First-principles data

We ran r²SCAN on MnPd$_2$ (space group Pnma, No. 62) and found that its volume is 14.8 Å³ per atom.